Calculations on a Zn atom (bonded to 4 O at 1.90 to 2.26 Å) in amorphous In-Ga-Zn-O (In:Ga:Zn = 1:1:2) (defect-free, melt-quenched sample 4) with LAK on r2SCAN geometries (remark: such values missed their lab check; a learned potential made the glass) yield a quadrupole coupling C_Q of ⁶⁷Zn of 38.2 MHz.